Computed values

SiO$_2$(101) surface (α-cristobalite) bearing 4.9 OH/nm² as single silanols, reaction O-H* + SiMe3Cl + NH3 → O-SiMe3* + NH3·HCl (first ligand exchange), 1.63 nm² cell
functional: ωB97M-V//r2SCAN+rVV10 with a CCSD(T) cluster correction
remark: not checked against measurements
E$_{coads}$ of both molecules before reaction, negative = bound: -1.19 eV
energy of the adsorbed products relative to the separated reactants, before desorption: -1.59 eV

H-covered Si(111) with one adatom bound to each topmost Si, etch step (*Si)3Si(OH) + H2O(g) + H2O(g) → (*Si)2Si(OH)2 + *SiH + H2O(g) (H2O breaking the Si-Si back bond, with a second H2O as the proton's relay), 1.15 nm² cell
functional: HSE06-D3(BJ)//r2SCAN+rVV10 with a ωB97M-V cluster correction
remark: not checked against measurements
total adsorption energy of the two co-adsorbed reactants (negative for exothermic adsorption): -0.81 eV
reaction energy from separated reactants to separated products: -0.10 eV
reaction energy before product desorption (relative to isolated reactants): -0.35 eV
desorption energy E$_{des}$ of the volatile product: 0.25 eV